MgV3O7 (Pnma)
functional: r2SCAN+U
shear modulus: 40 GPa
Young's modulus: 104 GPa

YRuO3 (Pnma)
functional: r2SCAN
shear modulus: 78 GPa
Young's modulus: 208 GPa

Y5Ru19P12 (P-62m)
functional: r2SCAN
shear modulus: 95 GPa
Young's modulus: 249 GPa

Fe3NiN (Pm-3m)
functional: r2SCAN
shear modulus: 58 GPa
Young's modulus: 158 GPa

CrMoF6 (R-3)
functional: r2SCAN+U
shear modulus: 31 GPa
Young's modulus: 70 GPa

Ba3SiI2 (Fddd)
functional: r2SCAN
shear modulus: 12 GPa
Young's modulus: 30 GPa

ordered Sc2Te2.5Se0.5 (C2/m)
functional: r2SCAN
shear modulus: 24 GPa
Young's modulus: 60 GPa

vacancy-ordered double perovskite cesium hexachlorotungstate(IV)
functional: r2SCAN
shear modulus: 5 GPa
Young's modulus: 13 GPa